1. Sr2GeO4 (space group P21/c): hybrid DFT (HSE06) calculated band gap E_g 5.52 eV
2. K2Pu2F7 (space group Cmmm, orthorhombic): hybrid DFT (HSE06) calculated band gap E_g 0.00 eV
3. Hf3Mn8Ga (space group P3m1): DFT (r2SCAN) calculated band gap E_g 0.00 eV
4. K2PdF8 (space group C2/m): hybrid DFT (HSE06) calculated band gap E_g 0.21 eV
5. cubic hafnium pyrophosphate (space group Pa-3, cubic): hybrid DFT (HSE06) calculated band gap E_g 7.25 eV
6. Cs2PbMnF6 (space group Fm-3m, cubic): r²SCAN+U calculated band gap E_g 3.97 eV
7. NiAu2Sn4 (space group R-3m, rhombohedral): DFT (r2SCAN) calculated band gap E_g 0.00 eV
8. FrK5Br6 (space group C2/m): hybrid DFT (HSE06) calculated band gap E_g 5.43 eV
9. Sr5Sb2OS (space group P4/mmm, tetragonal): hybrid DFT (HSE06) calculated band gap E_g 1.59 eV
10. Y2Ni3Ge (space group P63/mmc): DFT (r2SCAN) calculated band gap E_g 0.00 eV
11. CsU2(PO4)3 (space group P2_1/c, monoclinic): r²SCAN+U calculated band gap E_g 1.70 eV
12. Cs2NaIrH6 (space group P-3m1, trigonal): hybrid DFT (HSE06) calculated band gap E_g 3.88 eV